Simulation summary

gas-phase reaction (CH3)2NNH2 → CH3NCH2 + NH3; r²SCAN-D4//PBE0-D3(BJ) (remark: the same calculation in ωB97M-V missed its lab check on main-group barriers); activation enthalpy of an individual reaction step at 298 K 284.2 kJ/mol
one Y atom on suspended single-layer 1H-MoSe₂ with two vertically aligned Se vacancies, one per face; rev-vdW-DF2 on r²SCAN+rVV10 geometries (remark: not checked against measurements; leaving the opening costs more); activation energy for penetration of the sheet from the site where it lands 2.77 eV
gaseous InCl(NH2)2, name: diamidochloroindium; ωB97M-V//ωB97X-D3(BJ) (remark: not checked against measurements); ionization energy without geometry relaxation 9.66 eV; IP_ad 8.92 eV; vertical EA 0.04 eV; adiabatic electron affinity Eea 1.09 eV; VDE (anion) 2.24 eV
Cr(001)/P4mm-BaTiO₃(001)/Cr(001) junction in short circuit, 16 cation planes thick, ending in TiO2 below and BaO above, bcc Cr strained to fit the film, single domain, polarized away from the top interface; RPBE on r²SCAN+rVV10 geometries (remark: not checked against measurements; an interface reacted; carriers spilled into the film in r2SCAN+rVV10, so barriers and fields reflect a pinned band edge, not the interface); electric field across the film thickness (negative when opposing the polarisation) 1.4 MV/cm
aqueous [Cd(C2H8N2)(H2O)4]²⁺, octahedral, singlet, ligand bound by 2 amine N; ligand, in any protonation state: ethylenediamine; B3LYP-D4/C-PCM with 12 explicit outer waters; dav(Cd–N_amine) 2.342 angstrom; mean Cd–O(aqua) distance 2.389 angstrom; hydrogen-bond number NHB (donor: solute, acceptor: outer waters) 10; nHB accepted from outer-shell waters 4
m-Hf₀.₅Zr₀.₅O₂ (001) slab in vacuum (P21/c, 6 cation layers), alternating Hf/Zr layers, coverage of 1 NH₃ per 27 Å² surface cell on each side; one-shot HSE06 on r²SCAN+rVV10 orbitals and geometries (remark: not checked against measurements); specific surface energy (mean of both faces, relative to the crystal and free NH3 at 0 K) 0.81 J/m^2; E_rel w.r.t. monoclinic P21/c bulk and NH₃(g) at 0 K 222.8 meV per cation; ΔE_bulk of the parent phase relative to the m-phase (P21/c) 0.1 meV per cation; adsorption energy per NH₃ relative to the bare film (negative if favorable) -1.226 eV
dissociative electron attachment to gas-phase CF₂ClCF₂Cl giving CF₂ClCFCl⁻ (a weakly bound complex of fragments) + F, parent molecule: 1,2-dichlorotetrafluoroethane; CCSD(T)//ωB97X-D3(BJ) (remark: not checked against measurements); thermochemical threshold at 0 K 2.37 eV
perovskite polymorph of SrTiO₃, (001) film clamped to the lattice of SrMoO3, space group Ima2, pseudocubic axes a ≤ b; PBEsol (remark: not checked against measurements; the cell is polar, so this may be a frozen ferroelectric's response; omits the quantum motion that keeps real SrTiO3 non-polar); P_ion (formal charges) 23.0 μC/cm²
zincblende indium monophosphide, point defect Cu_In, charge state -2, free-carrier scattering neglected, defect concentration 1 × 10²⁰ cm⁻³; HSE06 (partly with r²SCAN force constants) + T-matrix and Boltzmann transport (remark: the same calculation in r2SCAN missed its lab check on dopants that give free carriers; the change in the bonds probably reaches beyond the atoms calculated); κ_lat at 300 K with the defects modeled as pure mass disorder 48.9 W m-1 K-1
Co(0001) with an adatom, reaction Co(acac)* + Hacac(g) → Co(acac)2* + 0.5 H2(g) at the added Co atom (originally bonded to 3 Co), in-plane supercell area: 1.31 nm2; rev-vdW-DF2//r²SCAN+rVV10 (remark: not checked against measurements; a state may be metastable; crowded by its periodic images); reaction energy of the ligand's uptake -1.35 eV
free-standing (001)-cut membrane of rutile-structured GeO₂ (P42/mnm) comprising 3 cationic layers, bare slab, symmetry preserved; r²SCAN+rVV10 (remark: not checked against measurements; keeps its phase only while its symmetry is held); specific surface energy (mean of both faces) 2.75 J/m^2; ΔE vs. bulk rutile (P42/mnm) 2221.6 meV per cation; relative energy (vs. this slab's lowest-energy structure found) 214 meV per cation; unsigned vacuum potential jump ΔV_vac between opposite faces 0.00 eV
Ga_Ta in a-Ta₃₆Si₁₄N₅₀, averaged over sites; RPBE on r²SCAN geometries (remark: not checked against measurements; a learned potential made the glass; only 1 site gave a value; sites were chosen for an easy hop of the host's atom); binding energy to a neighboring Ta vacancy (positive = attractive) -0.19 eV; vacancy exchange barrier with a neighboring Ta vacancy 0.46 eV; excess activation energy of vacancy-mediated hopping over Ta's own (hop barrier difference less vacancy binding) -0.36 eV
adsorbed CO on the Al/Co-terminated (110) surface of CoAl, periodic surface cell of 0.91 square nanometres; optB88-vdW//rev-vdW-DF2 (remark: not checked against measurements; at best metastable in rev-vdW-DF2; a forced packing, past saturation; lies above a mixture of thinner and denser layers in rev-vdW-DF2); E_ads per adsorbate at 14.3 nm⁻² (average, negative = bound) -1.10 eV
amorphous InGaZnO4 of low density (5.53 g/cm³), O atom (neighbours Ga at 1.83 Å (which has 4 O), Zn at 1.93 Å (4 O), Zn at 1.95 Å (4 O); H at 2.14 Å; 2.14 Å from the defect) at interstitial H (charge 0; as H on metal; nearest metals Zn at 1.8 Å, In at 2.4 Å, Zn at 2.5 Å, In at 2.9 Å and Ga at 3.2 Å); LAK on r²SCAN geometries (remark: a learned potential made the glass; this form is never the stable one in HSE06); ¹⁷O isotropic hfcc -88.0 MHz; principal ¹⁷O hyperfine coupling constant of smallest magnitude -56.0 MHz; principal value of A(¹⁷O) with the second-largest magnitude -56.0 MHz; largest-magnitude principal value of the ¹⁷O hyperfine tensor -154 MHz
Sn(NMe2)4 adsorbed on W(110), with half a layer of O in threefold hollows (2×1), molecularly adsorbed at 0.88 per nm²; r²SCAN+rVV10 (remark: at best metastable, as a reacted form is lower in r2SCAN+rVV10); shortest bond length between an N atom of the adsorbate and an W atom of the surface 2.32 angstrom; shortest bond length between an Sn atom of the adsorbate and an O atom of the surface 2.30 angstrom; largest change in Sn-N bond length on adsorption 0.165 angstrom; largest change in C-N bond length on adsorption 0.037 angstrom
sinoite (disilicon dinitride oxide), point defect Hᵢ, 0 charge state, S = 1/2, symmetry close to Cs; HSE06 (remark: this charge is never the stable one); total spin population on the H atoms 0.86 electrons; total spin population on the N atoms 0.09 electrons; total spin population on the O atoms 0.06 electrons; total spin population on the Si atoms 0.00 electrons
non-crystalline In-Ga oxide of metal composition In:Ga = 1:1, O atom (bonded to 2 In and 1 Ga; 2.68 Å from the defect) at an O vacancy holding one H (charge -1; as H on metal; the missing O was bonded to 2 In and 1 Ga; nearest metals Ga at 1.7 Å, In at 2.3 Å, In at 2.4 Å, Ga at 3.1 Å and In at 3.2 Å); HSE06 on r²SCAN geometries (remark: such values missed their lab check; a learned potential made the glass; metals trap two of the electrons, and in HSE06 such forms are almost never as stable as charge +1); ¹⁷O C_Q 5.20 MHz
the reaction WF6* → WF5* + F* on Si-terminated tetragonal WSi2(112); rev-vdW-DF2 (remark: the saddle is mainly another motion than the bond's breaking); transition-state W–F bond length for the bond being broken 2.27 angstrom; ν_imag of the transition state (magnitude, slab frozen) 26 cm^-1; Bader charge on the adsorbate in the transition state (net) -1.42 e; E_ZPE(TS) − E_ZPE(IS) 0.02 eV
reactant complex of the gas-phase oxidative addition Ru(CH3)Cp(CO) + SiH2Cl2 → Ru(SiH2Cl)(CH3)CpCl(CO), singlet state; ωB97X-D3(BJ); S − ΣS(free reactants) at 298 K, 1 bar -195.3 J/(mol K); Ru···H separation in the additional bonding contact between the reactants 1.60 angstrom; Ru-H Mayer bond order (extra bond between the reactants) 0.62; Hirshfeld fragment charge (first reactant) 0.22 e
a shorted capacitor of tetragonal (P4mm) PbZr0.5Ti0.5O3 (001) between Al(001) electrodes, 17 cation planes thick, ending in (Zr,Ti)O2, ordered alloy, fcc Al strained to fit the film, abrupt single-domain model, planes counted from the interface that the polarization points away from; r²SCAN+rVV10 (remark: not checked against measurements); out-of-plane polar offset Δz(cation–anion) at cation plane 7 0.38 angstrom; out-of-plane polar offset Δz(cation–anion) at cation plane 8 0.52 angstrom; out-of-plane polar offset Δz(cation–anion) at cation plane 9 0.39 angstrom; out-of-plane polar offset Δz(cation–anion) at cation plane 10 0.52 angstrom; out-of-plane polar offset Δz(cation–anion) at cation plane 11 0.39 angstrom; out-of-plane polar offset Δz(cation–anion) at cation plane 12 0.52 angstrom
gas-phase reaction [Sc(NCO)3]2 → 2 Sc(NCO)3; a collision-limit estimate on r²SCAN-D4//PBE0-D3(BJ) (remark: not checked against measurements); maximum possible log10 k∞ at 200 °C, k∞ in s⁻¹ -4.2; maximum possible log10 k∞ at 300 °C, k∞ in s⁻¹ -0.1; maximum possible log10 k∞ at 400 °C, k∞ in s⁻¹ 2.8
Mo2C in Pbcn, Co migration by the vacancy mechanism, on Mo's site, paired with a vacancy of Mo, axes a < c < b; r2SCAN (remark: this method missed its lab check; a lower path may be missing); activation energy for diffusion with a frozen-in vacancy concentration 2.33 eV
porous carbon-doped oxide (SiCOH) with a methyl-to-silicon ratio of 2:3 (Si₂₇C₁₈O₄₅H₅₄ supercell), one CO2 molecule, one amorphous cell, at the diffusion path's bottleneck, nearest atom 2.5 Å from its center in the gas-free matrix, minimum penetrant–matrix distance O–H 2.64 Å; r²SCAN+rVV10 (remark: not checked against measurements; the glass is a bond-switching model; one of the path's saddles is unconfirmed, so the barrier may be too low); energy barrier for permeation from the gas phase to the highest saddle point on the most favourable path through the glass -0.27 eV; migration energy Em (deepest site to the peak of the lowest-barrier path across the glass) 0.14 eV; ΔE_ZPE for the barrier to permeation 0.01 eV
a-InGaZnO (In:Ga:Zn = 2:2:1), O atom (bonded to 1 In, 1 Ga and 1 Zn at 1.83 to 2.21 Å), undefected host, quenched structure no. 3; HSE06 on r²SCAN geometries (remark: such values missed their lab check; a learned potential made the glass); ¹⁷O C_Q 5.93 MHz
hcp elemental ruthenium in P6₃/mmc, No. 194; r2SCAN (remark: not checked against measurements); SF, summed over both spins 66.4 Å⁻²; average Fermi velocity 7.60 ×10⁵ m/s; density of states at the Fermi level 0.770 states/(eV atom)
CGeV₂ in P6₃/mmc, No. 194, structure optimized with r2SCAN; LAK; average Fermi velocity 4.13 ×10⁵ m/s
C2H4 adsorbed on Si/Ti-terminated Ti5Si3(0001); r²SCAN+rVV10//rev-vdW-DF2 (remark: the same calculation in rev-vdW-DF2 missed its lab check; run without spin, with rev-vdW-DF2's change with spin added; the program warned about an electronic state); E_ads (negative if bound) -2.11 eV; formation energy with CH₄(g) and H₂(g) as reference states 0.50 eV
alpha-cristobalite SiO₂ (101) surface, single silanol coverage 4.9 /nm², reaction O-Si(SiCl3)Cl2* + H2O + H2O → O-Si(SiCl3)Cl(OH)* + HCl + H2O (co-reactant's ligand exchange; following O-H* + Si2Cl6 → O-Si(SiCl3)Cl2* + HCl; the grafted Si is bonded to one O of the surface; SiCl3 = trichlorosilyl), 1.63 nm² simulation cell; transition-state theory on r²SCAN+rVV10 (remark: this method missed its lab check on barriers; the products lie above the transition state); log₁₀ of the first-order rate constant for reaction from the adsorbed state, in s⁻¹, at 100 °C 4.3; log₁₀ of the first-order rate constant for reaction from the adsorbed state, in s⁻¹, at 200 °C 5.7; log₁₀ of the first-order rate constant for reaction from the adsorbed state, in s⁻¹, at 300 °C 6.6; log₁₀ of the first-order rate constant for reaction from the adsorbed state, in s⁻¹, at 400 °C 7.2
the gas-phase ion-pair formation e⁻ + BHBr2 → BHBr⁺ + Br⁻ + e⁻; B2GP-PLYP-D3(BJ)//ωB97X-D3(BJ) (remark: not checked against measurements); thermochemical threshold at 0 K 8.53 eV
one H atom adsorbed on the Ta-terminated side of a clean θ-TaN(0001) slab; rev-vdW-DF2 (remark: not checked against measurements); adsorption energy referenced to the isolated gas-phase atom (negative if bound) -3.746 eV
otherwise H-terminated Si(110), reaction SnH3* → SnH* + H2(g) (elimination from an adsorbed fragment; the group's H leaves with one of its own H atoms) at two bonded surface atoms (Ge-SnH3 and Ge-H), 1.25 nm² simulation cell; transition-state theory on rev-vdW-DF2//r²SCAN+rVV10 (remark: not checked against measurements; a higher saddle may lie on the way; the surface rearranged as it relaxed); decadic logarithm of the kinetic constant for passing over the barrier, k in s⁻¹, at 400 °C 4.6; decadic logarithm of the kinetic constant for passing over the barrier, k in s⁻¹, at 600 °C 6.5; decadic logarithm of the kinetic constant for passing over the barrier, k in s⁻¹, at 800 °C 7.8; decadic logarithm of the kinetic constant for passing over the barrier, k in s⁻¹, at 1000 °C 8.6
bare rutile SnO2(110), ligand transfer O* + SOCl2 → O-SOCl* + Cl*, which hands Cl to a top Sn atom (originally bonded to 5 O), 1.29 nm² cell; r²SCAN+rVV10 (remark: sensitive to the slab's thickness); q_Bader(Sn, reacting atom) at the TS 2.53 e; q_Bader(O, reacting atom) at the TS -1.20 e; q_Bader(S, reacting atom) at the TS 1.82 e; q_Bader(Cl, reacting atom) at the TS -0.43 e